First-principles data

When Al-vacancy defect near the interface of an amorphous Al2O3 film on amorphous InGaZnO4 (depth in a-Al2O3 = 1.8 Å, relative to interface 1) is calculated with TASK (remark: one site in one model; shallow levels aren't counted; includes a wider rearrangement of the stack), the stable charge state q at EF = EV (amorphous InGaZnO4) is 0.00 e and the q(EF = E_CBM), a-InGaZnO4 is -3 e.
We ran DFT-HSE06 on V_O with 2 N substituted for 2 adjacent O near the amorphous SiO2/amorphous InGaZnO4 interface (model 2) (depth in a-InGaZnO4 = 1.3 Å, relative to interface 2) (remark: one site in one model; shallow levels aren't counted; the defect moves or rebonds away from this site; includes a wider rearrangement of the stack; a more oxidized form may be more stable) and found that its stable charge state q at EF = EV (amorphous InGaZnO4) is 6 e.